First-principles data

The Mg–Li complex (Mg(Hf)–Li(i)) in monoclinic hafnium(IV) oxide was studied in hybrid DFT (HSE06) (remark: shallow levels aren't counted), where its lowest stable charge equals -1 e.

The Ga–Sc complex (Ga(Zr)–Sc(Zr)) in monoclinic zirconium(IV) oxide [P21/c, no. 14] was studied in hybrid DFT (HSE06) (remark: shallow levels aren't counted), where its lowest stable charge equals -2 e.

As on Si's site next to interstitial O in α-quartz SiO2 [P3221] was studied in hybrid DFT (HSE06) (remark: the host may rearrange around As_Si–O_i(-3); As_Si–O_i(-3) may not be converged; shallow levels aren't counted), where its lowest stable charge equals -3 e.